Calculated properties

formula & space group & case & functional & remark & defect formation energy [eV] \\
\hline
SnCu4Ba2Ge3 & P-4m2, No. 115 & v_Ge⁰ defect (4-fold site), 30-atom supercell, elemental reference states & HSE06 & doubtful: it includes the strain energy of another functional's geometry & 0.74 \\
SnPb3Se3Te & Amm2, No. 38 & v_Te⁰ defect, 32-atom supercell, elemental reference states & HSE06 & doubtful: it includes the strain energy of another functional's geometry & 2.25 \\
Nb3Mn8Ir & P3m1 & neutral Mn vacancy (site 2 of 4), 36-atom cell, from the pure elements & MACE-MPA-0 (machine-learned potential) & - & 1.81 \\
ZnLa3O & Imma, No. 74 & C_i⁰ defect, 30-atom supercell, elemental reference states & MACE-MPA-0 (machine-learned potential) & doubtful: the cell, or its vacuum, may be too small for this result & 0.00 \\
Pd3CaSr2Sb4 & P-4m2, No. 115 & Pd_Sb⁰ defect (site 2 of 3), 30-atom supercell, elemental reference states & PBEsol & - & 0.62 \\
quadruple perovskite Cu3Fe4YO12 & Im-3, No. 204 & v_Fe⁰ defect, 40-atom supercell, elemental reference states & r2SCAN & doubtful & 4.84 \\
In5CoLa & P4/mmm, No. 123 & In_Co⁰ defect, 28-atom supercell, elemental reference states & LDA & doubtful: it includes the strain energy of another functional's geometry & 0.39 \\
ikunolite (Bi4S3) & R-3m, No. 166 & v_S⁰ defect (6-fold site), 28-atom supercell, Bi-rich conditions & r²SCAN+D3(BJ) & - & 1.70 \\